Simulation summary

| Formula | Symmetry | Functional | Result |
|---|---|---|---|
| TiIr2 | Fd-3m | MACE-MPA-0 (machine-learned potential) | GH 85.49 GPa; E_Hill 227.8 GPa; elastic stiffness constant C11 304.6 GPa; elastic stiffness constant C12 186.8 GPa; elastic stiffness constant C44 109.7 GPa; Γ-point frequency of the computational cell's topmost phonon branch 294.8 cm-1 |
| RbNaCuAs | P2₁/m, No. 11 | PBEsol | GH 7.69 GPa; E_Hill 18.98 GPa; ν (Hill average) 0.235; polycrystalline longitudinal sound velocity 2.396 km s⁻¹; transverse acoustic velocity vT in polycrystalline form 1.411 km s⁻¹; Debye temperature from elastic wave velocities 156.0 K |
| FeCo3B4 | Cm | PET-OMat-S (machine-learned potential) | GH 136.3 GPa; E_Hill 353.3 GPa; Γ-point frequency of the computational cell's topmost phonon branch 668.2 cm-1; FeB–CoB mixing energy (Cmcm endmembers as reference) 10.32 meV/atom; ν (Hill average) 0.296; polycrystalline longitudinal sound velocity 8.019 km s⁻¹ |
| HgMgSe2 | I-42d | PET-OMat-S (machine-learned potential) | GH 15.21 GPa; E_Hill 40.84 GPa; elastic stiffness constant C11 54.31 GPa; elastic stiffness constant C12 37.30 GPa; elastic stiffness constant C13 37.48 GPa; elastic stiffness constant C33 56.90 GPa |